{"formula": "TaMnSe5", "sg": "P2_1/m", "xc": "HSE06", "remark": "not the ground state", "electronic DOS in a window of about ±0.4 eV centered on the Fermi energy [states/eV per atom]": 0.157, "DOS spin polarization near E_F [%]": 58.24, "largest local spin magnetic moment μ_spin [μB]": 4.036}
{"formula": "SiNiGe", "sg": "Pnma", "xc": "r²SCAN-L", "electronic DOS in a window of about ±0.4 eV centered on the Fermi energy [states/eV per atom]": 0.332}
{"formula": "ZrPt2In", "sg": "P4_2/mmc", "xc": "MS1", "electronic DOS in a window of about ±0.4 eV centered on the Fermi energy [states/eV per atom]": 0.581}
{"formula": "SrBi2S4", "sg": "R-3m", "case": "R-3m ordering, 20% unlike pairs", "xc": "r²SCAN+D3(BJ)", "electronic DOS in a window of about ±0.4 eV centered on the Fermi energy [states/eV per atom]": 0.568, "total energy with respect to the R-3m configuration with 40% unlike-atom pairs [meV per atom]": 197.9}
{"formula": "NbZr3Se5Te3", "sg": "P3m1", "xc": "rVV10", "electronic DOS in a window of about ±0.4 eV centered on the Fermi energy [states/eV per atom]": 0.552}
{"formula": "In6Al2N3As5", "sg": "R3m", "xc": "r²SCAN", "electronic DOS in a window of about ±0.4 eV centered on the Fermi energy [states/eV per atom]": 0.086}
{"formula": "VOF", "sg": "P4_12_12", "xc": "LDA", "electronic DOS in a window of about ±0.4 eV centered on the Fermi energy [states/eV per atom]": 0.675, "DOS spin polarization near E_F [%]": 99.99, "largest local spin magnetic moment μ_spin [μB]": 2.136}
{"formula": "Ti2FeAuCo2Al2", "sg": "P-4m2", "xc": "r²SCAN", "electronic DOS in a window of about ±0.4 eV centered on the Fermi energy [states/eV per atom]": 0.353, "largest local spin magnetic moment μ_spin [μB]": 1.503}
{"formula": "MnCuCo4Sn2", "sg": "P4/mmm", "case": "(001) biaxial strain, ε_∥ = +1.5%, ε_⊥ = 0", "xc": "PBEsol", "electronic DOS in a window of about ±0.4 eV centered on the Fermi energy [states/eV per atom]": 0.985, "DOS spin polarization near E_F [%]": -22.28, "largest local spin magnetic moment μ_spin [μB]": 3.118, "E(ε) − E(0) [meV per atom]": 5.814, "direction-averaged in-plane stress σ_ip (positive for tension) [GPa]": 4.725}
{"formula": "Ba3Fe2PbO9", "sg": "P-3m1", "xc": "LDA", "remark": "not the ground state", "electronic DOS in a window of about ±0.4 eV centered on the Fermi energy [states/eV per atom]": 0.281, "DOS spin polarization near E_F [%]": -26.94, "largest local spin magnetic moment μ_spin [μB]": 2.841}
{"formula": "Au4In3Sn3Sb2", "sg": "R3m", "case": "(0001) biaxial strain, ε = +0.5%", "xc": "OFR2", "electronic DOS in a window of about ±0.4 eV centered on the Fermi energy [states/eV per atom]": 0.435}
{"formula": "Zr4Si5Ge3", "sg": "Cm", "xc": "optB88-vdW", "electronic DOS in a window of about ±0.4 eV centered on the Fermi energy [states/eV per atom]": 0.306}
{"formula": "Sr3CoZnO6", "sg": "R-3c", "case": "spins ferromagnetic", "xc": "EV93", "electronic DOS in a window of about ±0.4 eV centered on the Fermi energy [states/eV per atom]": 0.326, "DOS spin polarization near E_F [%]": -85.41, "largest local spin magnetic moment μ_spin [μB]": 0.747}
{"formula": "NpSn3", "sg": "P4/mmm", "case": "(100) biaxial strain, ε = +1.5%", "xc": "LDA", "electronic DOS in a window of about ±0.4 eV centered on the Fermi energy [states/eV per atom]": 1.833, "largest local spin magnetic moment μ_spin [μB]": 3.623, "experiment": "unstrained NpSn3 (Pm-3m): ordered moment = 0.28 μB (for Np)"}
{"formula": "Ca2CoCuO4", "sg": "Immm", "case": "Immm order with 100% unlike pairs", "xc": "PBEsol", "electronic DOS in a window of about ±0.4 eV centered on the Fermi energy [states/eV per atom]": 0.588, "DOS spin polarization near E_F [%]": -72.24, "maximum phonon frequency at Γ (simulation cell) [cm^-1]": 660.3, "largest local spin magnetic moment μ_spin [μB]": 2.165, "total-energy difference E − E(ordered Cmmm) [meV per atom]": -5.031}
{"formula": "Sn2PTeSe3", "sg": "C2", "xc": "PBEsol", "electronic DOS in a window of about ±0.4 eV centered on the Fermi energy [states/eV per atom]": 0.340}